Simulation summary

According to r2SCAN meta-GGA, substitutional Pd on the Ru site in amorphous Ru₇₂B₂₈ (averaged over sites) (remark: this method missed its lab check; a learned potential made the glass; some hops differ from the host atom's; sites were chosen for an easy hop of the host's atom) has an Ea(vacancy hop) − Ea(Ru self-hop), from barrier difference minus vacancy binding of -0.68 eV.
According to RPBE on r2SCAN geometries, substitutional W on the Ru site in amorphous Ru₅₀Ta₅₀ (averaged over sites) (remark: the same calculation in r2SCAN missed its lab check; a learned potential made the glass; only 1 site gave a value; sites were chosen for an easy hop of the host's atom) has an Ea(vacancy hop) − Ea(Ru self-hop), from barrier difference minus vacancy binding of 0.02 eV.
At the r2SCAN meta-GGA level, substitutional Hf on the Ru site in amorphous Ru₇₀Ta₃₀ (averaged over sites) (remark: this method missed its lab check; a learned potential made the glass; some hops differ from the host atom's; only 2 sites gave a value; sites were chosen for an easy hop of the host's atom) shows an Ea(vacancy hop) − Ea(Ru self-hop), from barrier difference minus vacancy binding of -1.28 eV.
At the PBEsol on r2SCAN geometries level, substitutional Nb on the Ru site in amorphous Ru₅₀Ta₅₀ (averaged over sites) (remark: the same calculation in r2SCAN missed its lab check; a learned potential made the glass; only 1 site gave a value; sites were chosen for an easy hop of the host's atom) shows an Ea(vacancy hop) − Ea(Ru self-hop), from barrier difference minus vacancy binding of -0.57 eV.
At the RPBE on r2SCAN geometries level, substitutional Zn on the Ru site in amorphous Ru₅₀Zr₅₀ (averaged over sites) (remark: the same calculation in r2SCAN missed its lab check; a learned potential made the glass; some hops differ from the host atom's; sites were chosen for an easy hop of the host's atom) shows an Ea(vacancy hop) − Ea(Ru self-hop), from barrier difference minus vacancy binding of 0.07 eV.